DFT results

N3≡Ga• dangling bond near the SiO2/GaN(1-100) interface, 0.7 Å into the GaN from interface 1, total charge +1, reaction: Ga-H + H on an anion → bare Ga + H2 by r2SCAN (remark: one path at one site in one model; the H2 is bound to the site; not checked against measurements) => energy of the initial state relative to the neutral dangling bond alone, H2 in the gas and a hole at the valence edge of GaN -2.41 eV, energy of the transition state relative to the neutral dangling bond alone, H2 in the gas and a hole at the valence edge of GaN -2.20 eV